With PET-OMat-S (machine-learned potential), we obtain for TiVO4 [Imm2, No. 44] an energy relative to the I-4m2 structure of -2.44 meV/atom.